{"compound": "BiAgSrSe₃", "space_group": "No. 11", "system": "(010) face, 4.2 Å thick", "method": "r2SCAN+D3(BJ)", "ionization potential (IP) [eV]": 5.32}
{"compound": "Na₂KSbCl₆", "space_group": "No. 146", "system": "magnesium atom occupying a sodium lattice site (MgNa) (site 1 of 2), 1-in-8 replacement", "method": "r2SCAN", "remark": "doubtful: it includes the strain energy of another functional's geometry", "substitution energy [eV]": 1.18}
{"compound": "SnGe₄S₂Se₃", "space_group": "No. 160", "method": "PBEsol", "remark": "without LO-TO splitting", "highest optical phonon frequency at Γ [cm⁻¹]": 246}
{"compound": "TaHfC₂", "space_group": "No. 166", "system": "neutral vacant carbon site (VC), 28-atom supercell", "method": "r2SCAN", "electronic DOS in a window of about ±0.4 eV centered on the Fermi energy [states/eV per atom]": 0.245}
{"compound": "Cd₂Pb₄Se₃Te₃", "space_group": "No. 8", "system": "neutral vacant lead site (VPb) (site 2 of 4), 36-atom cell, chemical potentials of the pure elements", "method": "r2SCAN+rVV10", "defect formation enthalpy ΔH_f [eV]": 1.81}
{"compound": "Co2PdNi4", "space_group": "R-3m", "method": "MACE-MPA-0 (machine-learned potential)", "elastic stiffness c44 [GPa]": 87.54, "Poisson's ratio from the Hill-averaged bulk and shear moduli": 0.295, "longitudinal wave speed c_L in a polycrystal [km/s]": 5.984, "transverse wave speed c_T in a polycrystalline solid [km/s]": 3.226, "θ_D^el [K]": 472.4}
{"compound": "Na5AsO4Te", "space_group": "P4/nmm", "method": "HSE06", "electron effective mass m* [m0]": 0.35}
{"compound": "SnGe₂SeTe₂", "space_group": "No. 8", "system": "(010) face, 6.3 Å thick", "method": "HSE06", "ionization potential (IP) [eV]": 4.78}
{"compound": "W2STe3", "space_group": "Pm", "system": "Sb substituting for W (site 2 of 4), 12.5% Sb", "method": "LAK", "electronic DOS in a window of about ±0.4 eV centered on the Fermi energy [states/eV per atom]": 0.299}
{"compound": "TiAl", "space_group": "I41/amd", "system": "(001) surface, 8.7 Å film", "method": "PBEsol", "surface energy σ [J/m2]": 1.82}
{"compound": "AgNCO", "space_group": "No. 11", "system": "sheet, 3L", "method": "vdW-DF-C09", "ionization potential (IP) [eV]": 7.32}
{"compound": "InMo₄GeC₂", "space_group": "No. 187", "system": "(112̄0) face, 7.8 Å thick", "method": "PBEsol", "work function Φ [eV]": 4.29}
{"compound": "Mo₄C₃Si", "space_group": "No. 25", "system": "boron atom occupying a carbon lattice site (BC) (site 2 of 3), 8.33% B doping", "method": "r2SCAN", "electronic DOS in a window of about ±0.4 eV centered on the Fermi energy [states/eV per atom]": 0.384}
{"compound": "GaIn₅P₆", "space_group": "No. 8", "method": "r2SCAN", "computed widest band gap in the vicinity of the Fermi level [eV]": 1.071, "computed energy gap between occupied and unoccupied states [eV]": 1.071}
{"compound": "Nb₂FeO₆", "space_group": "No. 12", "system": "(010) face, 3.7 Å thick", "method": "r2SCAN", "surface energy σ [J/m2]": 0.76}
{"compound": "Hf4S3Se5", "space_group": "P3m1", "system": "Te substituting for Se (site 4 of 5), 1 in 20", "method": "rVV10", "computed energy gap between occupied and unoccupied states [eV]": 0.139}
{"compound": "super-Cmcm InSb", "method": "PBEsol", "unit cell dimension a [Å]": 5.976, "length of lattice vector b [Å]": 6.282, "c-axis length [Å]": 17.32}
{"compound": "Fe₄VSc", "space_group": "No. 216", "system": "tantalum atom occupying a scandium lattice site (Ta(Sc)), 1-in-4 replacement", "method": "r2SCAN", "remark": "doubtful", "substitution energy [eV]": 0.64}
{"compound": "Y5CS5", "space_group": "P-1", "system": "neutral Y vacancy (site 2 of 3), 33-atom cell, from the pure elements", "method": "HSE06", "remark": "doubtful: it includes the strain energy of another functional's geometry", "defect formation enthalpy ΔH_f [eV]": 3.65}
{"compound": "Sn₂ZnSr", "space_group": "No. 11", "method": "BEEF-vdW", "remark": "doubtful: it includes the strain energy of another functional's geometry", "ΔH_f [eV per atom]": -0.38}
{"compound": "Zn6S2Se3Te", "space_group": "P-4m2", "system": "neutral Zn vacancy (site 3 of 3), 24-atom cell, from the pure elements", "method": "r2SCAN+D3(BJ)-ATM", "defect formation enthalpy ΔH_f [eV]": 3.93}
{"compound": "AuInSn2", "space_group": "R3m", "system": "(11-20) surface, 4.3 Å film", "method": "rMS-RPBEl", "remark": "doubtful", "electronic DOS in a window of about ±0.2 eV centered on the Fermi energy [states/eV per atom]": 0.498}
{"compound": "TaW3SSe7", "space_group": "Cm", "system": "neutral W-on-Se antisite (site 1 of 7), 24-atom cell", "method": "GFN1-xTB (tight binding)", "electronic DOS in a window of about ±0.4 eV centered on the Fermi energy [states/eV per atom]": 0.359}
{"compound": "ReIn₆O₁₂", "space_group": "No. 148", "system": "neutral copper interstitial (Cuᵢ), 38-atom supercell", "method": "r2SCAN", "maximum atomic displacement in the host lattice [Å]": 0.362}